DFT (PBEsol) gives Co3Sn4 in R-3m a near-Fermi-level density of states (DOS, window half-width ≈ 0.4 eV) of 0.899 states/eV per atom.